Simulation summary

Al₅CuRu₄ (P6̄m2, hexagonal) by MACE-MPA-0 (machine-learned potential) => modulus of rigidity (Hill average) 73.84 GPa, isotropic Young's modulus in the Voigt–Reuss–Hill (VRH) scheme 191.4 GPa, elastic constant C11 237.7 GPa, elastic constant C12 84.07 GPa, elastic constant C13 129.8 GPa, elastic constant C33 255.2 GPa
Sn₂SrSi₂ (P3̄m1, trigonal) by MACE-MPA-0 (machine-learned potential) => modulus of rigidity (Hill average) 9.04 GPa, isotropic Young's modulus in the Voigt–Reuss–Hill (VRH) scheme 25.33 GPa, elastic constant C11 57.23 GPa, elastic constant C12 50.70 GPa, elastic constant C13 29.43 GPa, elastic constant C33 56.43 GPa
Nb₂Ti₄CN₅ (P3̄m1, trigonal) by MACE-MPA-0 (machine-learned potential) => modulus of rigidity (Hill average) 181.6 GPa, isotropic Young's modulus in the Voigt–Reuss–Hill (VRH) scheme 449.2 GPa, elastic constant C11 585.0 GPa, elastic constant C12 166.0 GPa, elastic constant C13 145.1 GPa, elastic constant C33 492.0 GPa
Si3Ge5 (P-43m) by PET-OMAD-S (machine-learned potential) => modulus of rigidity (Hill average) 44.56 GPa, isotropic Young's modulus in the Voigt–Reuss–Hill (VRH) scheme 110.8 GPa, elastic constant C11 114.5 GPa, elastic constant C12 50.40 GPa, elastic constant C44 55.54 GPa, Poisson's ratio (Hill) 0.243
Sn₂Cu₃Sb₂ (Cm, monoclinic) by PET-OMat-S (machine-learned potential) => modulus of rigidity (Hill average) 16.13 GPa, isotropic Young's modulus in the Voigt–Reuss–Hill (VRH) scheme 44.86 GPa, Poisson's ratio (Hill) 0.390, polycrystalline longitudinal elastic wave velocity vl 3.406 km/s, transverse elastic wave velocity in the polycrystal 1.446 km/s, θD^el 177.4 K
ScAlO₃ (P3m1, trigonal) by MACE-MPA-0 (machine-learned potential) => modulus of rigidity (Hill average) 51.72 GPa, isotropic Young's modulus in the Voigt–Reuss–Hill (VRH) scheme 129.5 GPa, elastic constant C11 293.0 GPa, elastic constant C12 98.28 GPa, elastic constant C13 20.15 GPa, elastic constant C33 87.21 GPa [experiment: ScAlO3 (perovskite, Pnma): shear modulus = 140 GPa (isotropic aggregate value)]
CoPtFe₂ (Cmmm, orthorhombic) by SevenNet-0 (machine-learned potential) => modulus of rigidity (Hill average) 61.66 GPa, isotropic Young's modulus in the Voigt–Reuss–Hill (VRH) scheme 151.1 GPa, Poisson's ratio (Hill) 0.225, polycrystalline longitudinal elastic wave velocity vl 3.786 km/s, transverse elastic wave velocity in the polycrystal 2.255 km/s, θD^el 320.1 K
HgKCl₃ (Pm3̄m, cubic) by optB88-vdW => modulus of rigidity (Hill average) 11.43 GPa, isotropic Young's modulus in the Voigt–Reuss–Hill (VRH) scheme 30.81 GPa, elastic constant C11 62.64 GPa, elastic constant C12 19.25 GPa, elastic constant C44 7.22 GPa, Poisson's ratio (Hill) 0.348